First-principles data

Within optB88-vdW//rev-vdW-DF2, Rh(CO)4(a) → Rh(CO)3(a) + CO(a) on oxygen-precovered rhodium (111) at 4.0 O nm⁻² (1.01 nm² cell) (remark: the same calculation in rev-vdW-DF2 missed its lab check on clean surfaces' barriers; the layer rearranges into a higher form than its reference, and a lower one may exist; the search may have missed a lower arrangement of the layer) is found to have a reverse activation barrier from the separately adsorbed products of 0.54 eV. BH3* + F* → BH2* + HF* on Mo(110) (7.1 F/nm² precoverage) (1.12 nm² cell) was studied in rev-vdW-DF2 (remark: this method missed its lab check on clean surfaces' barriers; the layer rearranges into a higher form than its reference, and a lower one may exist; an adsorbed state may be short-lived), where its reverse activation barrier from the separately adsorbed products equals 0.44 eV. Within optB88-vdW//rev-vdW-DF2, the surface reaction HCOOH_ads → CHOH_ads + O_ads on Ru(0001) with 5.9 × 10¹⁴ cm⁻² of preadsorbed CO (1.02 nm² cell) (remark: the same calculation in rev-vdW-DF2 missed its lab check on clean surfaces' barriers; an adsorbed state may be short-lived) is found to have a reverse activation barrier from the separately adsorbed products of 1.35 eV. the reaction SiH2Cl2* → SiH2Cl* + Cl* on Co/Si-terminated CoSi(100) precovered with 8.5 Cl per nm² (1.17 nm² cell) was studied in rev-vdW-DF2 (remark: this method missed its lab check on clean surfaces' barriers; the surface itself rearranges; the layer rearranges into a higher form than its reference, and a lower one may exist), where its reverse activation barrier from the separately adsorbed products equals 1.08 eV. the dissociation of SiH3Cl* into SiH2Cl* and H* on the Si-terminated C54 TiSi2(111) surface precovered with 17.6 Ti atoms/nm² (1.36 nm² cell) was studied in optB88-vdW//rev-vdW-DF2 (remark: the same calculation in rev-vdW-DF2 missed its lab check on clean surfaces' barriers; the program warned about an electronic state; an adsorbed state may be short-lived; the path may rise further; only an estimate, as no saddle converged; a reactant or product has no intact minimum; further bonds break past the saddle), where its reverse activation barrier from the separately adsorbed products equals 2.98 eV. the reaction CuCl* → Cu* + Cl* on Al-terminated θ-CuAl2(001) precovered with 15.7 Al per nm² (1.46 nm² cell) was studied in r2SCAN+rVV10//rev-vdW-DF2 (remark: the same calculation in rev-vdW-DF2 missed its lab check on clean surfaces' barriers; the surface itself rearranges; an adsorbed state may be short-lived), where its reverse activation barrier from the separately adsorbed products equals 0.47 eV. Within optB88-vdW//rev-vdW-DF2, the reaction IrF* → Ir* + F* on Ir(211) precovered with 7.3 CO per nm² (1.09 nm² cell) (remark: the same calculation in rev-vdW-DF2 missed its lab check on clean surfaces' barriers; the layer rearranges into a lower form than its reference; the layer has a lower arrangement that the search missed) is found to have a reverse activation barrier from the separately adsorbed products of 0.22 eV. the reaction Ni(Cp)* → Ni* + (Cp)* on Al/Ni-terminated NiAl(110) precovered with 12.8 Al per nm² (0.94 nm² cell) was studied in optB88-vdW//rev-vdW-DF2 (remark: the same calculation in rev-vdW-DF2 missed its lab check on clean surfaces' barriers; the surface itself rearranges; the barrier may be too high, as the path starts above the reactants' lowest state; the saddle is mainly another motion than the bond's breaking), where its reverse activation barrier from the separately adsorbed products equals 1.10 eV.